According to GAM, Ge substituting for Si in HfWSi (Pnma) (1 in 8) has a density of states within about 0.4 eV of the Fermi energy of 0.402 states/eV per atom. According to DFT (r2SCAN), the V_{Bi}^0 defect in Sc-Ga-Bi compound Sc10Ga3Bi3 (P-62m, #189) (32-atom supercell) has a density of states within about 0.4 eV of the Fermi energy of 0.785 states/eV per atom. According to DFT (r2SCAN), the Cd_{Al} defect in Heusler TiCu2Al (1 out of 8) has a density of states within about 0.4 eV of the Fermi energy of 0.400 states/eV per atom. According to DFT (r2SCAN), Au3 Ba1 Ga3 Sr2 Zn6 (Fmm2, #42) has a density of states within about 0.4 eV of the Fermi energy of 0.439 states/eV per atom and a formation energy referenced to the I4mm phases of BaAuZn2Ga and SrAuZn2Ga of 1.679 meV atom⁻¹. According to r²SCAN+D3(BJ), a neutral Nb vacancy in Nb6MoSn (Pm-3) (32-atom cell) has a density of states within about 0.4 eV of the Fermi energy of 0.794 states/eV per atom. According to hybrid DFT (HSE06), the zirconium gallium nitride Zr2GaN (P6_3/mmc, #194) has a density of states within about 0.4 eV of the Fermi energy of 0.294 states/eV per atom. At the DFT (r2SCAN) level, the Pb_{Si} defect (site 1 of 2) in C4 Mo1 Si1 Ti2 (P3m1, #156) (1 out of 6) shows a density of states within about 0.4 eV of the Fermi energy of 0.362 states/eV per atom. At the DFT (r2SCAN) level, the Nb_{Ta} defect in Ta-Ir compound TaIr2 (Pnma, #62) (1 out of 8) shows a density of states within about 0.4 eV of the Fermi energy of 0.513 states/eV per atom. At the hybrid DFT (HSE06) level, CrTaC2 (R-3m) shows a density of states within about 0.4 eV of the Fermi energy of 0.179 states/eV per atom, a near-E_F spin polarization of 18.70 % and a largest atomic spin magnetic moment of 2.608 μB. According to hybrid DFT (HSE06), the hafnium zirconium zinc oxide Hf5ZrZn2O2 (Amm2, #38) has a density of states within about 0.4 eV of the Fermi energy of 0.420 states/eV per atom and a formation energy referenced to the Cmcm phases of Zr3ZnO and Hf3ZnO of -0.185 meV atom⁻¹. According to DFT (PBEsol), a neutral Zr-on-Cr antisite in ZrCrGe (P31m) (27-atom cell) has a density of states within about 0.4 eV of the Fermi energy of 0.649 states/eV per atom, a near-E_F spin polarization of 8.29 %, a total magnetization of the cell of 12.25 μB and a largest atomic spin magnetic moment of 1.879 μB. At the r²SCAN+D3(BJ) level, the N_{O} defect (next to 2 Mg and 2 V) in magnesium vanadium oxide MgV2O4 (Imma, #74) (1 out of 16) shows a density of states within about 0.4 eV of the Fermi energy of 0.301 states/eV per atom, a near-E_F spin polarization of 99.94 %, a total magnetization of the cell of 15 μB and a largest atomic spin magnetic moment of 1.808 μB.